Computed values

Calculations on the reaction MoF6 → MoF6* (between the inhibitors) at a full inhibitor layer of bis(dimethylamino)dimethylsilane (bound by SiMe2(NMe2)2 → SiC4H12N* + C2H6N*; 1.1 per nm²), less one molecule per cell, on bare (100) face of TiN (in-plane cell area 1.78 nm²) with rev-vdW-DF2//r2SCAN+rVV10 (remark: not checked against measurements) yield a reaction energy (from the separated reactants to the adsorbed products) of -4.43 eV.
Calculations on gaseous MnI(CO)4⁻ (anion of: tetracarbonyliodomanganese) with ωB97M-V//ωB97X-D3(BJ) yield a ground-state spin multiplicity of 2.